Simulation summary

Compound & System & Functional & Remark & Thermochemical threshold E$_{th}$(0 K) [eV] \\
\hline
gas-phase dissociative ionization e⁻ + Rh(dmae)2 → Rh(dmae) + dmae⁺ (rearranged) + 2 e⁻ & dmae: 2-dimethylaminoethoxo & PBE0-D3(BJ)//ωB97X-D3(BJ) & not checked against measurements; a ground state's spin is unsure & 9.72 \\
gas-phase ion-pair formation e⁻ + HMe-amd → CH3NCCH3⁺ + NHMe⁻ + e⁻ & parent molecule: N,N'-dimethylacetamidine & B2GP-PLYP-D3(BJ)//ωB97X-D3(BJ) & not checked against measurements & 8.96 \\
dissociative electron attachment to gas-phase GeH$_4$ yielding H⁻ and GeH$_3$ & - & B2GP-PLYP-D3(BJ)//ωB97X-D3(BJ) & not checked against measurements & 3.01 \\
Br⁺ fragment ion production via e⁻ + CCl$_2$Br → CCl$_2$ + Br⁺ + 2e⁻ in the gas phase & - & CCSD(T)//ωB97X-D3(BJ) & not checked against measurements & 13.79 \\
SiF$_2$(OH)⁻ + F dissociation channel of electron attachment to an isolated SiF$_3$(OH) molecule & - & PBE0-D3(BJ)//ωB97X-D3(BJ) & not checked against measurements & 4.85 \\
the gas-phase dissociative electron attachment e⁻ + AsOI2 → AsI2 + O⁻ & - & r²SCAN-D4//ωB97X-D3(BJ) & not checked against measurements & 2.17 \\
reaction AlH$_2$(AsH$_3$)(g) + e⁻ → AlH(AsH$_3$)⁺(g) + H⁻(g) + e⁻ & - & PBE0-D3(BJ)//ωB97X-D3(BJ) & not checked against measurements & 8.70 \\
the gas-phase dissociative electron attachment e⁻ + CHF2CF2CH2F → CHF2CFCH2F + F⁻ & parent molecule: 1,1,2,2,3-pentafluoropropane & CCSD(T)//ωB97X-D3(BJ) & not checked against measurements & 1.72 \\
CHBr⁺ formation from gas-phase CHBrI (e⁻ + CHBrI → CHBr⁺ + I + 2e⁻) & - & PBE0-D3(BJ)//ωB97X-D3(BJ) & not checked against measurements & 11.52 \\
gas-phase dissociative ionization e⁻ + InMe(NEt2) → In(NEt2)⁺ + CH3 + 2 e⁻ & - & r²SCAN-D4//ωB97X-D3(BJ) & not checked against measurements & 7.36 \\
gas-phase dissociative ionization e⁻ + ZrCp2Me2 → ZrCpMe2 + Cp⁺ + 2 e⁻ & - & r²SCAN-D4//ωB97X-D3(BJ) & not checked against measurements & 12.31 \\
the gas-phase ion-pair formation e⁻ + AlH2(NCO) → AlH2⁺ + NCO⁻ + e⁻ & - & r²SCAN-D4//ωB97X-D3(BJ) & not checked against measurements & 9.09 \\
the gas-phase dissociative ionization e⁻ + Ta(SH)5 → Ta(SH)4⁺ + SH + 2 e⁻ & - & PBE0-D3(BJ)//ωB97X-D3(BJ) & not checked against measurements & 9.38 \\
the gas-phase dissociative electron attachment e⁻ + IBr → I⁻ + Br & - & ωB97M-V//ωB97X-D3(BJ) & not checked against measurements & -1.32 \\
dissociative electron attachment to gas-phase SeCl(NCO) forming NCO⁻ and SeCl & - & B2GP-PLYP-D3(BJ)//ωB97X-D3(BJ) & not checked against measurements & -1.05 \\
the gas-phase dissociative ionization e⁻ + SnH3(OiPr) → SnH2(OiPr) + H⁺ + 2 e⁻ & - & r²SCAN-D4//ωB97X-D3(BJ) & not checked against measurements & 16.57 \\